Computed values

GLLB-SC gives lead sulfide (No. 186) (+2% biaxial strain parallel to (0001), zero out-of-plane strain) a me* of 0.28 m₀. As measured, unstrained PbS (halite, Fm-3m) has an electron mass of 0.16 m_e.

PBEsol+U+SOC gives Al2BaPt (No. 63) a density of electronic states g(E) within roughly 0.2 eV on either side of the Fermi level of 0.585 states/eV per atom.